| Compound | Space group | Functional | Result | experiment |
|---|---|---|---|---|
| Tl$_{3}$Bi$_{2}$Cl$_{9}$ | P321 | r2SCAN+rVV10 | thallium 6s occupation number per atom 2.0; mean energy of the filled thallium 6s states measured from the valence band edge -3.60 eV; thallium 6p occupation number per atom 0.6; bismuth 6s occupation number per atom 2.0; mean energy of the filled bismuth 6s states measured from the valence band edge -9.07 eV; bismuth 6p occupation number per atom 1.9 | - |
| TlPaF6 | R-3m | DFT-r2SCAN | volume per atom 19 Å3/atom | - |
| CaY$_{3}$Te$_{4}$ | Cmmm | r2SCAN+rVV10 | unscreened Drude plasma frequency ħω_p 4.53 eV; smallest principal Drude plasma energy ħω_p 4.23 eV; lowest plasmon energy 15.63 eV; plasmonic FOM (−Re ε/Im ε) at 633 nm 0.04; solar-weighted absorptance of an optically thick sample 50 %; visible light transmission (VLT) through a 10 nm film 82 % | - |
| Y$_{2}$Cu(SO$_{4}$)$_{2}$(TeO$_{3}$)$_{2}$ | P$\bar{1}$ | DFT-r2SCAN | m*$_{DOS}$ (electrons) 19 m_0; conduction-band effective DOS at room temperature 2.1e+21 cm^-3; spacing of the two lowest conduction bands in the spin channel of the CBM 2.08 eV; m$_{dh}$* 18 m_0; valence band effective density of states N$_{v}$ at room temperature 1.9e+21 cm^-3; energy separation to the next valence band of the same spin 0.29 eV | - |
| CsNb$_{6}$S$_{8}$ | P$\bar{3}$ | DFT-r2SCAN | average atomic basin volume of cesium from Bader analysis 30.1 Å³; average atomic basin volume of niobium from Bader analysis 13.5 Å³; average atomic basin volume of sulfur from Bader analysis 21.5 Å³ | - |
| Sr$_{2}$Au$_{4}$Zn$_{3}$Al | P$\bar{4}$m2 | DFT-r2SCAN | E$_{form}$ -0.6 eV/atom | - |
| SrPd2GaSb | P4/nmm | DFT-r2SCAN | N(E$_{F}$) with SOC 0.59 per eV per atom | - |
| NaScW$_{2}$O$_{8}$ | P2/c | DFT-r2SCAN | energy above hull (E$_{hull}$) 7 meV per atom; cohesive energy 6.34 eV/atom; ρ 6.43 g/cm^3; formation enthalpy with spin-orbit coupling -2.679 eV/atom | density = 6.34 g/cm³ (single crystal) |